(101) face of α-cristobalite (SiO₂) bearing 4.9 single silanols (≡Si–OH) per square nanometre, reaction O-H* + SiF4 → O-SiF3* + HF (first ligand exchange), lateral cell size 1.63 nm² by transition-state theory on HSE06-D3(BJ)//r2SCAN+rVV10 with a CCSD(T) cluster correction (remark: r2SCAN+rVV10 missed its lab check on barriers) => log10(k_f/s⁻¹) at 300 °C starting from the adsorbed pre-reaction complex 2.7, log10(k_f/s⁻¹) at 400 °C starting from the adsorbed pre-reaction complex 3.9
β-Si₃N₄(0001) surface with 6.0 NH₂/nm² and 6.0 NH/nm², reaction N-H* + SiMe(OMe)3 → N-SiMe(OMe)2* + MeOH (first ligand exchange), lateral cell size 1.50 nm² by transition-state theory on HSE06-D3(BJ)//r2SCAN+rVV10 with a CCSD(T) cluster correction (remark: r2SCAN+rVV10 missed its lab check on barriers; a higher saddle may lie on the way) => log10(k_f/s⁻¹) at 100 °C starting from the adsorbed pre-reaction complex -4.3, log10(k_f/s⁻¹) at 200 °C starting from the adsorbed pre-reaction complex -1.0, log10(k_f/s⁻¹) at 300 °C starting from the adsorbed pre-reaction complex 1.2, log10(k_f/s⁻¹) at 400 °C starting from the adsorbed pre-reaction complex 2.7
clean Si(001)-(2×1) surface, reaction AlCl3(g) → AlCl2* + Cl* (dissociative adsorption; the two halves go to the two atoms of one dimer) at whichever two nearby dimer atoms give the lowest path (bare Si and bare Si), lateral cell size 2.36 nm² by transition-state theory on HSE06-D3(BJ)//r2SCAN+rVV10 (remark: r2SCAN+rVV10 missed its lab check on barriers; the saddle may be that of another motion) => log10(k_f/s⁻¹) at 400 °C starting from the adsorbed pre-reaction complex 10.8, log10(k_f/s⁻¹) at 600 °C starting from the adsorbed pre-reaction complex 11.2, log10(k_f/s⁻¹) at 800 °C starting from the adsorbed pre-reaction complex 11.4, log10(k_f/s⁻¹) at 1000 °C starting from the adsorbed pre-reaction complex 11.5
Ge(100)-(2×1), with one OH and one H on each dimer, and every OH on the same side of the row, etch step (*Ge)2(*GeH)Ge(OH) + HCl(g) → (*Ge)2(*GeH)GeCl + H2O(g) (HCl replacing OH), at the Ge that starts bonded to O at 1.80, Ge at 2.44, Ge at 2.45 and Ge at 2.52 Å, whose 1.80 Å bond breaks, 1.28 nm² cell by transition-state theory on HSE06-D3(BJ)//r2SCAN+rVV10 with a ωB97M-V cluster correction (remark: r2SCAN+rVV10 missed its lab check on barriers; a higher saddle may lie on the way; a proton is already shared or passed in the adsorbed state; the saddle covers only a later part of the step) => log₁₀[k(25 °C)/s⁻¹] for reaction from the adsorbed complex 9.0, log₁₀[k(250 °C)/s⁻¹] for reaction from the adsorbed complex 10.7, log₁₀[k(600 °C)/s⁻¹] for reaction from the adsorbed complex 11.7
Si(001)-(2×1):H surface, apart from the reacting sites, reaction Ge2H5* → GeH* + GeH4(g) (elimination from an adsorbed fragment; the group's GeH3 leaves with one of its own H atoms) at the two atoms of one dimer (Ge-Ge2H5 and Ge-H), lateral cell area of 2.36 nm² by transition-state theory on RPBE//r2SCAN+rVV10 (remark: not checked against measurements; the products lie above the transition state; this method's largest rise lies between other states) => base-10 logarithm of the rate constant (s⁻¹) at 400 °C, with the start of the path as the reference state 2.9, base-10 logarithm of the rate constant (s⁻¹) at 600 °C, with the start of the path as the reference state 5.2, base-10 logarithm of the rate constant (s⁻¹) at 800 °C, with the start of the path as the reference state 6.7, base-10 logarithm of the rate constant (s⁻¹) at 1000 °C, with the start of the path as the reference state 7.7